DFT results

Task: estimate the r²SCAN+rVV10 result for tetragonal BiAl2Sb in #122 (remark: with spin-orbit coupling).
Answer: energy above competing phases 34 meV/atom